Simulation summary

- calcium tungsten oxide CaWO₄ in I4₁/amd, N_O, 1 out of 24: r2SCAN+rVV10 total magnetic moment per cell 1 Bohr magnetons
- scandium silver chromium oxide ScAgCr₂O₈ in I4̄m2, neutral V_O (3-fold site), supercell of 36 atoms: DFT-r2SCAN total magnetic moment per cell 2 Bohr magnetons, maximum local spin moment 1.183 Bohr magnetons
- Al₆As₅Sb in R3, neutral V_As (site 3 of 3), supercell of 48 atoms: DFT (LDA) (remark: doubtful) total magnetic moment per cell 0.433 Bohr magnetons, maximum local spin moment 0.023 Bohr magnetons
- Li2BeSiTe4 in I-4, Co substituting for Li (site 1 of 2), 1 in 8: DFT-PBEsol total magnetic moment per cell 2 Bohr magnetons, maximum local spin moment 1.575 Bohr magnetons
- Ga₈PAs₄Sb₃ in Cm, neutral Sb_Ga (site 5 of 8), supercell of 32 atoms: optPBE-vdW (remark: doubtful) total magnetic moment per cell 0.196 Bohr magnetons, maximum local spin moment 0.032 Bohr magnetons
- barium iron fluoride BaFe₂F₈ in C2, neutral V_Fe, supercell of 33 atoms: DFT-PBEsol total magnetic moment per cell 2 Bohr magnetons, maximum local spin moment 3.845 Bohr magnetons
- magnesium nickel oxide Mg₅Ni₃O₈ in R3̄m, neutral V_Mg (site 2 of 3), supercell of 32 atoms: TASK total magnetic moment per cell 14 Bohr magnetons, maximum local spin moment 1.774 Bohr magnetons
- LiF in Fm-3m, neutral F vacancy, 32-atom cell: DFT-r2SCAN total magnetic moment per cell 1 Bohr magnetons, maximum local spin moment 0.011 Bohr magnetons